Calculated properties

compound  symmetry  system  functional  remark  γ$_{surf}$ [J m-2]
Cu$_2$In$_3$Sn  Fmm2  (110) facet  r2SCAN  -  0.59
Sc$_{31}$N$_{32}$  Pm$\bar{3}$m  (100) facet  r2SCAN  -  1.31
NaAcS2  R-3m  (0001) surface, another cut  r2SCAN+rVV10  may be polar  1.19
Sr3PbO4  R3m  (11-20) surface  r2SCAN  -  0.60
BeSiAs$_2$  P$\bar{4}$m2  (112) facet  r2SCAN  -  1.00
IrAlSi  Aea2  (112) surface  r2SCAN  may be polar  1.96
Ga$_2$BiSb  I$\bar{4}$2d  (110) facet  r2SCAN+rVV10  -  0.60
HgZn$_2$Be$_7$Te$_{10}$  P$\bar{4}$m2  (100) facet  r2SCAN+rVV10  -  0.48